DFT results

| Formula | Symmetry | Case | Functional | Remark | Result |
|---|---|---|---|---|---|
| ordered In₀.₂₅Al₀.₇₅As₀.₂₅P₀.₂₅Sb₀.₅ | I2₁2₁2₁, No. 24 | - | r2SCAN+rVV10 | doubtful: it includes the strain energy of another functional's geometry | ΔHf -0.3 eV/atom |
| CsY₂H₇ | Cmmm, No. 65 | - | DFT (LDA) | - | ΔHf -0.5 eV/atom |
| Pd3Cu7 | C2/m | -1.2% uniaxial strain along [001] | DFT-HSE06 | - | average DOS within approximately ±0.2 eV of the Fermi level 0.202 states/eV per atom; strain energy Es 1.103 meV atom⁻¹; uniaxial tensile stress (negative in compression) -2.252 GPa |
| Ni3AuC | Pm-3m | - | DFT-HSE06 | - | magnetic moment 0.2 μ_B/atom |
| C10H6B2F4N4 | C2/m | at 4 GPa | evGW0@r2SCAN | - | theoretical band gap 6.5 eV |
| Sc₄BiTe₂Se | I4/mmm, No. 139 | - | DFT-r2SCAN | - | a-axis lattice constant 5.831 Å; unit cell dimension c 11.68 Å; D_calc 6.049 g cm⁻³; average nearest-neighbour interatomic distance 2.833 Å |
| ordered PbSe₀.₇₅Te₀.₂₅ | - | 2D slab | DFT-PBEsol | - | ΔHf -0.4 eV/atom |
| AgHgPS₂O₂ | C2, No. 5 | - | DFT-PBEsol | - | theoretical band gap 1.2 eV |